Relaxed structures from a DFT study of the reaction O-Zr(NEtMe)3* + NH2 → O-Zr(NEtMe)2(NMeCHMe)* + NH3 (hydrogen abstraction by a radical; following O-H* + Zr(NEtMe)4 → O-Zr(NEtMe)3* + HNEtMe; the grafted Zr is bonded to one O and one OH of the surface) on α-cristobalite SiO2(101) with 4.9 single silanols per nm²

They can include metastable forms, forms that only their symmetry keeps from distorting, and reference structures, such as a clean host or a free molecule. Many lattices were held, and may come from another functional. Learned potentials proposed many of the starting structures, and made any amorphous part.

A slab (9 C, 41 H, 4 N, 64 O, 32 Si and 1 Zr atoms, net moment 1 μB), relaxed in r2SCAN+rVV10 with the first 40 atoms held:
151
Lattice="12.8567 0 0 -2.0524 12.6918 0 0 0 27.5" pbc="T T F"
H 7.08 2.814 6
H 3.353 5.987 6
H -0.375 9.16 6
H 8.755 12.333 6
H 1.73 0.184 6.474
H 10.859 3.357 6.474
H 7.132 6.53 6.474
H 3.405 9.703 6.474
O 5.86 1.102 7.332
O 2.133 4.275 7.332
O 11.262 7.448 7.332
O 7.535 10.621 7.332
Si 6.589 2.542 7.355
Si 2.862 5.715 7.355
Si -0.866 8.888 7.355
Si 8.264 12.061 7.355
Si 2.254 0.294 7.843
O 9.266 0.518 7.774
Si 11.383 3.467 7.843
O 5.539 3.691 7.774
Si 7.656 6.64 7.843
O 1.812 6.864 7.774
Si 3.929 9.813 7.843
O 10.942 10.037 7.774
O 0 2.816 7.898
O 9.129 5.989 7.898
O 5.402 9.162 7.898
O 1.675 12.335 7.898
Si 5.232 0.017 8.345
O 2.383 1.84 8.29
Si 1.505 3.19 8.345
O 11.512 5.013 8.29
Si 10.634 6.363 8.345
O 7.785 8.186 8.29
Si 6.907 9.536 8.345
O 4.058 11.358 8.29
O 7.806 2.577 8.414
O 4.078 5.75 8.414
O 0.351 8.923 8.414
O 9.48 12.096 8.414
Si 9.108 1.72 8.854
O 10.408 2.678 8.867
Si 5.378 4.892 8.853
O 6.68 5.849 8.865
Si 1.651 8.063 8.852
O 2.953 9.022 8.865
Si 10.781 11.238 8.853
O -0.775 12.195 8.866
O 5.223 0.673 9.82
O 1.519 3.839 9.819
O 10.657 7.005 9.824
O 6.91 10.187 9.825
O 1.472 7.458 10.339
O 10.582 10.659 10.348
O 8.941 1.146 10.358
O 5.194 4.313 10.35
O 9.182 5.353 11.236
O 5.447 8.53 11.237
O 1.7 11.734 11.25
Si 4.537 0.456 11.265
O 0.068 2.182 11.252
Si 0.847 3.605 11.261
Si 9.974 6.767 11.26
Si 6.243 9.938 11.268
O 3.552 1.681 11.621
O -0.181 4.814 11.58
O 8.953 7.976 11.581
O 5.224 11.14 11.637
Si 9.41 1.373 11.895
Si 5.658 4.541 11.886
Si 1.929 7.709 11.874
Si 11.07 10.865 11.882
O -0.324 10.242 12.123
O 10.875 0.772 12.191
O 7.127 3.926 12.157
O 5.79 6.113 12.234
O 3.397 7.099 12.169
O 2.052 9.281 12.189
O 9.508 2.94 12.267
O -1.671 12.433 12.252
O 5.738 0.483 12.36
Si 12.436 1.133 12.396
O 1.999 3.652 12.389
Si 8.672 4.316 12.38
O 11.124 6.788 12.4
Si 4.947 7.481 12.377
O 7.407 9.959 12.393
Si 1.224 10.661 12.386
Si -0.399 5.932 12.735
Si 8.733 9.094 12.734
Si 4.997 12.315 12.718
O 8.339 0.587 12.829
Si 3.319 2.795 12.792
O 4.602 3.79 12.848
O 0.865 6.938 12.825
O 10.002 10.089 12.825
O 8.908 5.005 13.842
O 5.207 8.152 13.842
O 1.527 11.278 13.823
O -0.148 1.797 13.861
H 0.782 1.806 14.147
H 6.131 8.147 14.135
O 2.969 2.134 14.212
H 9.82 4.969 14.167
O -0.735 5.204 14.156
O 8.383 8.363 14.151
O 4.617 11.683 14.194
H -0.331 4.342 14.317
H 8.745 7.479 14.29
H 5.005 10.841 14.466
H 6.395 1.457 14.575
H 2.702 8.628 14.719
H 3.687 1.735 14.85
H -1.055 10.441 15.023
H 1.904 0.069 15.335
H 5.818 2.933 15.31
H 10.532 11.648 15.291
C 5.997 1.868 15.5
Zr 2.441 11.726 15.556
H 2.429 7.272 15.811
C 2.46 8.362 15.752
C -1.478 11.134 15.756
N 4.768 1.175 15.901
H 1.46 8.745 15.983
C -0.422 12.139 16.199
H 6.771 1.789 16.278
H 3.396 3.539 16.438
H 4.483 8.487 16.482
N 3.569 10.376 16.583
H 10.993 10.551 16.596
C 3.499 8.936 16.698
N 0.793 11.532 16.734
H 1.2 0.139 16.945
C 4.289 1.701 17.179
C 4.061 3.208 17.241
H 4.993 3.773 17.17
H 5.561 10.71 17.257
H 3.369 1.175 17.447
H 4.48 12.103 17.405
C 4.522 11.005 17.476
H 3.257 8.658 17.74
H -0.09 10.014 17.933
H 5.048 1.443 17.976
C 0.598 10.869 18.003
H 3.596 3.461 18.198
H 1.554 10.497 18.377
H 4.323 10.758 18.53
H 0.18 11.56 18.753
N 6.383 1.277 19.277
H 6.373 2.284 19.481
H 5.704 0.906 19.954

A slab (9 C, 41 H, 4 N, 64 O, 32 Si and 1 Zr atoms, net moment 1 μB), relaxed in r2SCAN+rVV10 with the first 40 atoms held:
151
Lattice="12.8567 0 0 -2.0524 12.6918 0 0 0 27.5" pbc="T T F"
H 7.08 2.814 6
H 3.353 5.987 6
H -0.375 9.16 6
H 8.755 12.333 6
H 1.73 0.184 6.474
H 10.859 3.357 6.474
H 7.132 6.53 6.474
H 3.405 9.703 6.474
O 5.86 1.102 7.332
O 2.133 4.275 7.332
O 11.262 7.448 7.332
O 7.535 10.621 7.332
Si 6.589 2.542 7.355
Si 2.862 5.715 7.355
Si -0.866 8.888 7.355
Si 8.264 12.061 7.355
Si 2.254 0.294 7.843
O 9.266 0.518 7.774
Si 11.383 3.467 7.843
O 5.539 3.691 7.774
Si 7.656 6.64 7.843
O 1.812 6.864 7.774
Si 3.929 9.813 7.843
O 10.942 10.037 7.774
O 0 2.816 7.898
O 9.129 5.989 7.898
O 5.402 9.162 7.898
O 1.675 12.335 7.898
Si 5.232 0.017 8.345
O 2.383 1.84 8.29
Si 1.505 3.19 8.345
O 11.512 5.013 8.29
Si 10.634 6.363 8.345
O 7.785 8.186 8.29
Si 6.907 9.536 8.345
O 4.058 11.358 8.29
O 7.806 2.577 8.414
O 4.078 5.75 8.414
O 0.351 8.923 8.414
O 9.48 12.096 8.414
Si 9.108 1.72 8.853
O 10.408 2.677 8.867
Si 5.379 4.893 8.853
O 6.681 5.849 8.866
Si 1.651 8.064 8.852
O 2.953 9.021 8.865
Si 10.781 11.238 8.854
O -0.775 12.196 8.865
O 5.226 0.666 9.823
O 1.518 3.835 9.822
O 10.651 7.005 9.825
O 6.918 10.191 9.821
O 1.467 7.458 10.338
O 8.932 1.144 10.357
O 5.197 4.323 10.355
O 10.589 10.661 10.351
O 9.18 5.358 11.248
O 5.439 8.54 11.223
Si 4.542 0.458 11.27
O 0.058 2.185 11.255
Si 0.839 3.606 11.262
Si 9.97 6.774 11.263
Si 6.238 9.948 11.258
O 1.695 11.744 11.274
O 3.562 1.696 11.604
O -0.183 4.818 11.581
O 8.949 7.983 11.586
O 5.218 11.155 11.605
Si 9.399 1.37 11.893
Si 5.661 4.561 11.889
Si 1.924 7.713 11.873
Si 11.07 10.87 11.887
O -0.325 10.25 12.142
O 10.865 0.767 12.181
O 7.124 3.939 12.17
O 5.789 6.132 12.241
O 3.394 7.102 12.162
O 2.049 9.284 12.186
O 9.5 2.937 12.263
O -1.673 12.44 12.257
O 5.739 0.497 12.368
Si 12.422 1.133 12.395
O 1.99 3.647 12.394
Si 8.673 4.317 12.39
O 11.123 6.797 12.399
Si 4.939 7.498 12.37
O 7.395 9.967 12.389
Si 1.225 10.664 12.409
Si -0.403 5.937 12.735
Si 8.722 9.106 12.735
Si 4.991 12.31 12.71
O 8.333 0.583 12.831
Si 3.326 2.808 12.768
O 4.598 3.809 12.847
O 0.863 6.94 12.825
O 9.992 10.099 12.824
O 5.188 8.191 13.827
O 1.536 11.263 13.849
O -0.177 1.8 13.862
O 8.913 4.99 13.858
H 6.107 8.177 14.137
H 0.742 1.78 14.173
O 2.983 2.136 14.194
H 9.83 4.969 14.172
O -0.744 5.207 14.154
O 8.367 8.384 14.154
O 4.629 11.629 14.165
H -0.345 4.344 14.315
H 8.751 7.514 14.318
H 4.93 10.729 14.357
H 3.689 1.699 14.736
H 2.547 8.527 14.715
H 6.741 1.129 14.979
H -0.977 10.291 15.031
H 5.952 2.699 15.127
H 10.554 11.43 15.32
H -0.169 12.639 15.35
C 6.137 1.747 15.639
Zr 2.476 11.647 15.6
C 2.321 8.329 15.767
C -1.427 10.957 15.773
H 2.177 7.251 15.876
N 4.891 1.06 16
H 1.375 8.822 16.016
C -0.418 12.01 16.217
H 3.962 3.793 16.286
H 4.377 8.278 16.385
H 6.743 1.96 16.53
N 3.672 10.248 16.498
C 3.455 8.822 16.647
H 11.082 10.35 16.613
H 5.773 10.222 16.789
N 0.819 11.462 16.762
C 4.142 1.743 16.967
H -0.883 12.684 16.958
H 4.991 11.795 17.06
H 3.212 1.257 17.24
C 4.255 3.214 17.18
C 4.865 10.712 17.182
H 5.267 3.539 17.442
H 3.246 8.586 17.705
H 3.59 3.517 17.991
H 0.007 9.941 18.009
C 0.657 10.827 18.052
H 4.811 10.527 18.263
H 1.631 10.521 18.439
H 4.943 0.636 18.744
H 0.209 11.524 18.779
N 3.27 12.669 19.429
H 6.081 0.461 19.901
H 2.544 12.537 20.126

A slab (9 C, 38 H, 3 N, 64 O, 32 Si and 1 Zr atoms, net moment 1 μB), relaxed in r2SCAN+rVV10 with the first 40 atoms held:
147
Lattice="12.8567 0 0 -2.0524 12.6918 0 0 0 27.5" pbc="T T F"
H 7.08 2.814 6
H 3.353 5.987 6
H -0.375 9.16 6
H 8.755 12.333 6
H 1.73 0.184 6.474
H 10.859 3.357 6.474
H 7.132 6.53 6.474
H 3.405 9.703 6.474
O 5.86 1.102 7.332
O 2.133 4.275 7.332
O 11.262 7.448 7.332
O 7.535 10.621 7.332
Si 6.589 2.542 7.355
Si 2.862 5.715 7.355
Si -0.866 8.888 7.355
Si 8.264 12.061 7.355
Si 2.254 0.295 7.843
O 9.267 0.518 7.773
Si 11.383 3.467 7.843
O 5.539 3.691 7.773
Si 7.656 6.64 7.843
O 1.812 6.864 7.773
Si 3.929 9.813 7.843
O 10.941 10.037 7.773
O 0 2.816 7.898
O 9.129 5.989 7.898
O 5.402 9.162 7.898
O 1.675 12.335 7.898
Si 5.232 0.017 8.345
O 2.383 1.84 8.29
Si 1.505 3.19 8.345
O 11.512 5.013 8.29
Si 10.634 6.363 8.345
O 7.785 8.186 8.29
Si 6.907 9.536 8.345
O 4.058 11.358 8.29
O 7.806 2.577 8.414
O 4.078 5.75 8.414
O 0.351 8.923 8.414
O 9.481 12.096 8.414
Si 9.107 1.72 8.852
O 10.408 2.677 8.866
Si 5.378 4.892 8.852
O 6.68 5.85 8.864
Si 1.651 8.062 8.851
O 2.953 9.021 8.865
Si 10.78 11.238 8.855
O -0.775 12.194 8.865
O 5.234 0.689 9.812
O 1.523 3.828 9.824
O 10.662 7.002 9.825
O 6.909 10.181 9.828
O 5.196 4.312 10.349
O 1.47 7.445 10.333
O 8.932 1.145 10.356
O 10.571 10.666 10.352
Si 4.538 0.441 11.247
O 9.187 5.346 11.234
O 1.714 11.712 11.177
O 0.067 2.168 11.252
Si 0.856 3.587 11.268
Si 9.984 6.757 11.262
O 5.469 8.516 11.253
Si 6.259 9.928 11.279
O 3.546 1.653 11.627
O -0.168 4.799 11.587
O 8.968 7.97 11.587
O 5.237 11.122 11.663
Si 9.408 1.367 11.889
Si 5.661 4.529 11.885
Si 1.934 7.697 11.865
Si 11.076 10.86 11.882
O 7.132 3.914 12.149
O -0.311 10.238 12.084
O 10.871 0.755 12.17
O 5.794 6.098 12.247
O 3.403 7.086 12.154
O 2.061 9.27 12.166
O 5.733 0.456 12.35
O 9.515 2.933 12.266
Si 1.237 10.657 12.331
O -1.669 12.426 12.269
Si 12.428 1.123 12.395
O 2.003 3.621 12.4
Si 8.676 4.308 12.376
O 11.134 6.772 12.4
Si 4.95 7.467 12.383
O 7.43 9.955 12.397
Si -0.387 5.919 12.739
Si 8.752 9.085 12.743
Si 4.999 12.311 12.725
O 8.337 0.588 12.83
Si 3.326 2.767 12.801
O 4.606 3.768 12.838
O 0.874 6.929 12.823
O 10.025 10.076 12.841
O 1.562 11.313 13.742
O 8.908 4.998 13.839
O -0.184 1.795 13.861
O 5.19 8.132 13.855
H 0.716 1.723 14.219
O 3 2.11 14.227
H 9.82 4.959 14.167
O -0.719 5.194 14.162
H 6.11 8.123 14.158
O 8.399 8.349 14.156
O 4.617 11.697 14.213
H 6.112 1.825 14.277
H -0.319 4.329 14.318
H 8.743 7.455 14.282
H 5.06 10.894 14.513
H 2.722 8.77 14.738
H -0.507 12.285 14.744
H 3.706 1.727 14.87
C 5.995 1.962 15.352
H 5.799 3.032 15.508
Zr 2.451 11.769 15.479
C 2.361 8.536 15.745
H 10.159 12.371 15.715
H 6.955 1.726 15.836
H 2.244 7.452 15.803
C -0.603 12.054 15.8
N 4.897 1.143 15.87
H 1.37 8.987 15.875
N 0.554 11.733 16.437
C 10.896 11.944 16.398
H 10.596 10.901 16.591
H 4.315 8.548 16.651
N 3.491 10.483 16.707
H 3.724 3.464 16.791
C 3.34 9.044 16.79
H 2.539 2.167 16.982
C 4.583 1.524 17.258
C 3.479 2.569 17.369
H 10.809 12.473 17.355
H 5.454 10.582 17.513
H 4.544 12.101 17.548
H 5.5 1.892 17.744
C 4.449 11.013 17.655
H 4.279 0.638 17.833
H 2.993 8.761 17.801
C 0.428 11.355 17.84
H -0.296 10.543 17.978
H 1.395 11.016 18.217
H 3.328 2.865 18.412
H 0.097 12.202 18.458
H 4.155 10.808 18.698

A slab (9 C, 38 H, 3 N, 64 O, 32 Si and 1 Zr atoms, net moment 1 μB), relaxed in r2SCAN+rVV10 with the first 40 atoms held:
147
Lattice="12.8567 0 0 -2.0524 12.6918 0 0 0 27.5" pbc="T T F"
H 7.08 2.814 6
H 3.353 5.987 6
H -0.375 9.16 6
H 8.755 12.333 6
H 1.73 0.184 6.474
H 10.859 3.357 6.474
H 7.132 6.53 6.474
H 3.405 9.703 6.474
O 5.86 1.102 7.332
O 2.133 4.275 7.332
O 11.262 7.448 7.332
O 7.535 10.621 7.332
Si 6.589 2.542 7.355
Si 2.862 5.715 7.355
Si -0.866 8.888 7.355
Si 8.264 12.061 7.355
Si 2.254 0.295 7.843
O 9.267 0.518 7.773
Si 11.383 3.467 7.843
O 5.539 3.691 7.773
Si 7.656 6.64 7.843
O 1.812 6.864 7.773
Si 3.929 9.813 7.843
O 10.941 10.037 7.773
O 0 2.816 7.898
O 9.129 5.989 7.898
O 5.402 9.162 7.898
O 1.675 12.335 7.898
Si 5.232 0.017 8.345
O 2.383 1.84 8.29
Si 1.505 3.19 8.345
O 11.512 5.013 8.29
Si 10.634 6.363 8.345
O 7.785 8.186 8.29
Si 6.907 9.536 8.345
O 4.058 11.358 8.29
O 7.806 2.577 8.414
O 4.078 5.75 8.414
O 0.351 8.923 8.414
O 9.481 12.096 8.414
Si 9.108 1.72 8.852
O 10.408 2.678 8.866
Si 5.379 4.893 8.853
O 6.681 5.849 8.865
Si 1.651 8.063 8.852
O 2.953 9.021 8.865
Si 10.78 11.238 8.853
O -0.775 12.195 8.865
O 5.222 0.673 9.819
O 1.524 3.827 9.825
O 10.654 7.003 9.825
O 6.918 10.185 9.824
O 1.463 7.457 10.337
O 10.577 10.66 10.348
O 8.935 1.142 10.355
O 5.197 4.322 10.353
O 9.192 5.337 11.238
O 5.459 8.512 11.22
O 1.698 11.715 11.228
Si 4.534 0.438 11.261
O 0.068 2.164 11.25
Si 0.854 3.584 11.268
Si 9.979 6.754 11.264
Si 6.25 9.923 11.264
O 3.556 1.662 11.636
O -0.172 4.795 11.587
O 8.954 7.957 11.598
O 5.224 11.117 11.634
Si 9.405 1.359 11.891
Si 5.66 4.543 11.89
Si 1.928 7.699 11.871
Si 11.069 10.856 11.881
O 3.399 7.087 12.145
O -0.325 10.227 12.11
O 10.87 0.754 12.177
O 7.128 3.923 12.157
O 2.053 9.268 12.196
O 9.505 2.924 12.271
O 5.792 6.111 12.258
O -1.671 12.422 12.264
O 5.736 0.446 12.356
Si 12.429 1.119 12.393
O 1.998 3.617 12.405
Si 8.676 4.304 12.383
O 11.133 6.774 12.398
Si 4.944 7.479 12.367
O 7.409 9.945 12.393
Si 1.221 10.649 12.373
Si -0.392 5.916 12.738
Si 8.734 9.083 12.744
Si 5 12.29 12.717
O 8.335 0.57 12.824
Si 3.331 2.777 12.807
O 4.603 3.786 12.843
O 0.872 6.922 12.826
O 10.004 10.077 12.825
O 8.913 4.99 13.846
O 5.173 8.184 13.823
O 1.522 11.278 13.803
O -0.174 1.791 13.858
H 0.746 1.783 14.169
H 6.136 1.754 14.218
O 3.02 2.122 14.236
H 9.827 4.959 14.167
O -0.731 5.192 14.16
H 6.08 8.146 14.161
O 8.382 8.369 14.168
O 4.64 11.637 14.193
H -0.336 4.326 14.317
H 8.753 7.492 14.324
H 4.96 10.741 14.369
H 3.751 1.761 14.885
H 2.741 8.174 14.887
H -1.085 10.497 15.034
H 1.878 0.128 15.244
C 6.068 1.9 15.295
H 10.5 11.708 15.274
H 5.977 2.983 15.45
Zr 2.442 11.785 15.514
C -1.502 11.215 15.746
H 7.019 1.581 15.75
N 4.916 1.185 15.856
C 2.413 8.309 15.929
H 1.464 8.864 15.896
C -0.443 12.241 16.137
H 2.208 7.315 16.332
N 3.539 10.373 16.609
H 10.982 10.662 16.612
H 4.334 3.755 16.715
C 3.428 9.03 16.735
N 0.778 11.66 16.689
H 1.184 0.273 16.855
H 2.856 2.803 16.887
H 5.583 10.683 17.105
C 4.663 1.662 17.232
H 4.551 12.112 17.246
C 3.859 2.957 17.292
H 4.138 8.498 17.364
C 4.58 11.023 17.397
H 5.628 1.802 17.746
H 4.121 0.887 17.786
H -0.133 10.24 17.986
C 0.589 11.069 17.996
H 3.765 3.3 18.326
H 1.536 10.673 18.369
H 4.448 10.834 18.47
H 0.217 11.813 18.721

A slab (9 C, 38 H, 3 N, 64 O, 32 Si and 1 Zr atoms, net moment 1 μB), relaxed in r2SCAN+rVV10 with the first 40 atoms held:
147
Lattice="12.8567 0 0 -2.0524 12.6918 0 0 0 27.5" pbc="T T F"
H 7.08 2.814 6
H 3.353 5.987 6
H -0.375 9.16 6
H 8.755 12.333 6
H 1.73 0.184 6.474
H 10.859 3.357 6.474
H 7.132 6.53 6.474
H 3.405 9.703 6.474
O 5.86 1.102 7.332
O 2.133 4.275 7.332
O 11.262 7.448 7.332
O 7.535 10.621 7.332
Si 6.589 2.542 7.355
Si 2.862 5.715 7.355
Si -0.866 8.888 7.355
Si 8.264 12.061 7.355
Si 2.254 0.295 7.843
O 9.267 0.518 7.773
Si 11.383 3.467 7.843
O 5.539 3.691 7.773
Si 7.656 6.64 7.843
O 1.812 6.864 7.773
Si 3.929 9.813 7.843
O 10.941 10.037 7.773
O 0 2.816 7.898
O 9.129 5.989 7.898
O 5.402 9.162 7.898
O 1.675 12.335 7.898
Si 5.232 0.017 8.345
O 2.383 1.84 8.29
Si 1.505 3.19 8.345
O 11.512 5.013 8.29
Si 10.634 6.363 8.345
O 7.785 8.186 8.29
Si 6.907 9.536 8.345
O 4.058 11.358 8.29
O 7.806 2.577 8.414
O 4.078 5.75 8.414
O 0.351 8.923 8.414
O 9.481 12.096 8.414
Si 9.101 1.72 8.847
Si 5.378 4.892 8.849
Si 1.653 8.064 8.849
O 10.409 2.67 8.868
O 6.681 5.849 8.865
O 2.954 9.022 8.865
Si 10.78 11.238 8.86
O -0.776 12.195 8.864
O 5.241 0.689 9.812
O 1.531 3.8 9.839
O 10.678 6.982 9.836
O 6.925 10.188 9.824
O 8.853 1.151 10.338
O 5.189 4.307 10.34
O 1.488 7.45 10.334
O 10.585 10.676 10.364
O 9.251 5.275 11.235
O 5.525 8.479 11.224
O 1.731 11.715 11.182
Si 4.565 0.437 11.255
O 0.102 2.159 11.332
Si 0.906 3.565 11.304
Si 10.023 6.699 11.277
Si 6.293 9.901 11.275
O -0.116 4.784 11.621
O 8.991 7.892 11.623
O 3.585 1.649 11.653
O 5.251 11.07 11.678
Si 9.406 1.306 11.849
Si 5.698 4.506 11.863
Si 1.989 7.716 11.852
Si 11.092 10.845 11.9
O 10.866 0.645 11.957
O 7.166 3.86 12.07
O 3.452 7.087 12.132
O -0.286 10.239 12.083
O 5.851 6.072 12.233
O 2.103 9.286 12.159
O 5.771 0.431 12.347
O 9.55 2.859 12.288
Si 1.26 10.664 12.341
O -1.692 12.398 12.342
Si 12.368 1.076 12.389
O 2.056 3.606 12.433
Si 8.703 4.234 12.355
O 11.17 6.699 12.423
Si 5.007 7.441 12.363
O 7.472 9.918 12.383
Si 5.021 12.267 12.731
O 8.374 0.525 12.83
Si 3.386 2.756 12.838
O 4.661 3.768 12.842
Si -0.305 5.924 12.752
O 0.934 6.955 12.827
Si 8.779 9.037 12.75
O 10.063 10.01 12.842
O 8.871 4.927 13.828
O 5.247 8.11 13.832
O 1.579 11.31 13.755
O 12.397 1.667 13.898
H -0.312 2.608 14.037
H 6.168 8.106 14.135
O -0.505 5.194 14.205
O 8.408 8.322 14.172
O 4.637 11.663 14.219
O 3.129 2.126 14.278
H 9.716 4.778 14.268
H 8.739 7.425 14.299
H 6.229 1.742 14.359
H 5.076 10.86 14.526
H 2.808 8.785 14.678
H 3.828 1.737 14.907
H 0.186 5.338 14.856
H -0.42 12.63 14.959
C 6.108 1.887 15.434
Zr 2.486 11.744 15.5
H 5.936 2.963 15.58
H 2.399 7.396 15.675
C 2.456 8.487 15.671
H 1.445 8.885 15.816
N 4.99 1.096 15.948
H 7.061 1.633 15.924
C -0.52 12.189 15.945
H 10.268 12.64 15.944
N 0.618 11.715 16.511
H 4.396 8.515 16.604
H 10.624 11.049 16.63
C -1.873 12.087 16.555
C 3.408 8.988 16.743
N 3.529 10.43 16.702
H 3.973 3.516 16.817
H 2.682 2.317 16.955
C 4.654 1.513 17.32
C 3.632 2.644 17.384
H 5.458 10.544 17.585
H 4.516 12.044 17.626
H -1.912 12.499 17.572
H 3.055 8.666 17.74
C 4.44 10.952 17.7
H 5.577 1.813 17.841
H 4.256 0.656 17.88
H -0.258 10.356 17.887
C 0.483 11.164 17.855
H 1.443 10.762 18.184
H 3.464 2.955 18.42
H 0.165 11.93 18.575
H 4.111 10.712 18.725

A slab (9 C, 38 H, 3 N, 64 O, 32 Si and 1 Zr atoms, net moment 1 μB), relaxed in r2SCAN+rVV10 with the first 40 atoms held:
147
Lattice="12.8567 0 0 -2.0524 12.6918 0 0 0 27.5" pbc="T T F"
H 7.08 2.814 6
H 3.353 5.987 6
H -0.375 9.16 6
H 8.755 12.333 6
H 1.73 0.184 6.474
H 10.859 3.357 6.474
H 7.132 6.53 6.474
H 3.405 9.703 6.474
O 5.86 1.102 7.332
O 2.133 4.275 7.332
O 11.262 7.448 7.332
O 7.535 10.621 7.332
Si 6.589 2.542 7.355
Si 2.862 5.715 7.355
Si -0.866 8.888 7.355
Si 8.264 12.061 7.355
Si 2.254 0.294 7.843
O 9.266 0.518 7.774
Si 11.383 3.467 7.843
O 5.539 3.691 7.774
Si 7.656 6.64 7.843
O 1.812 6.864 7.774
Si 3.929 9.813 7.843
O 10.942 10.037 7.774
O 0 2.816 7.898
O 9.129 5.989 7.898
O 5.402 9.162 7.898
O 1.675 12.335 7.898
Si 5.232 0.017 8.345
O 2.383 1.84 8.29
Si 1.505 3.19 8.345
O 11.512 5.013 8.29
Si 10.634 6.363 8.345
O 7.785 8.186 8.29
Si 6.907 9.536 8.345
O 4.058 11.358 8.29
O 7.806 2.577 8.414
O 4.078 5.75 8.414
O 0.351 8.923 8.414
O 9.48 12.096 8.414
Si 9.108 1.72 8.853
O 10.408 2.677 8.867
Si 5.379 4.893 8.853
O 6.681 5.849 8.866
Si 1.651 8.063 8.852
O 2.953 9.021 8.865
Si 10.781 11.238 8.854
O -0.775 12.196 8.865
O 5.224 0.672 9.821
O 1.518 3.835 9.822
O 10.655 7.005 9.824
O 6.916 10.187 9.823
O 1.471 7.456 10.339
O 10.585 10.661 10.349
O 8.933 1.143 10.356
O 5.196 4.316 10.352
O 9.188 5.349 11.24
O 5.447 8.53 11.229
Si 4.543 0.451 11.267
O 0.064 2.18 11.256
Si 0.843 3.602 11.263
Si 9.974 6.767 11.261
Si 6.243 9.939 11.263
O 1.702 11.732 11.252
O 3.556 1.678 11.623
O -0.18 4.813 11.585
O 8.95 7.973 11.586
O 5.222 11.142 11.618
Si 9.403 1.365 11.892
Si 5.664 4.547 11.886
Si 1.93 7.709 11.873
Si 11.073 10.865 11.883
O -0.321 10.243 12.126
O 10.869 0.761 12.177
O 7.13 3.929 12.16
O 5.793 6.118 12.237
O 3.399 7.097 12.164
O 2.054 9.28 12.186
O 9.506 2.931 12.266
O -1.67 12.433 12.257
O 5.741 0.484 12.364
Si 12.426 1.127 12.395
O 1.997 3.645 12.392
Si 8.678 4.311 12.384
O 11.126 6.792 12.399
Si 4.947 7.486 12.372
O 7.402 9.96 12.391
Si 1.228 10.662 12.394
Si -0.398 5.935 12.737
Si 8.729 9.097 12.735
Si 4.994 12.304 12.714
O 8.338 0.577 12.83
Si 3.325 2.801 12.778
O 4.605 3.795 12.846
O 0.868 6.936 12.825
O 10 10.088 12.822
O 8.916 4.994 13.847
O 5.205 8.165 13.834
O 1.536 11.275 13.827
O -0.177 1.792 13.862
H 6.127 8.151 14.134
H 0.742 1.782 14.174
O 2.97 2.15 14.211
H 9.831 4.965 14.167
O -0.739 5.211 14.159
O 8.375 8.374 14.155
O 4.621 11.645 14.178
H -0.329 4.354 14.329
H 8.758 7.504 14.317
H 4.996 10.79 14.428
H 2.687 8.684 14.714
H 3.659 1.716 14.78
H 6.613 1.212 14.862
H -1.043 10.365 15.015
H 5.823 2.762 15.134
H 1.886 0.001 15.328
H 10.525 11.551 15.283
C 6.06 1.795 15.594
Zr 2.443 11.685 15.592
C 2.446 8.408 15.746
C -1.478 11.051 15.748
H 2.38 7.318 15.784
N 4.856 1.076 16.032
H 1.459 8.815 15.993
C -0.438 12.072 16.194
H 6.733 1.984 16.441
H 3.869 3.772 16.401
H 4.478 8.449 16.451
N 3.641 10.368 16.617
H 11.002 10.462 16.588
C 3.514 8.926 16.694
N 0.781 11.485 16.741
H 1.171 0.07 16.933
C 4.164 1.728 17.059
H 5.688 10.494 17.174
C 4.243 3.201 17.269
H 3.307 1.189 17.444
H 4.749 11.983 17.395
H 5.26 3.559 17.46
C 4.699 10.889 17.46
H 3.274 8.626 17.729
H -0.09 9.969 17.952
C 0.588 10.833 18.017
H 3.629 3.48 18.128
H 1.546 10.477 18.401
H 4.54 10.632 18.519
H 0.16 11.527 18.758
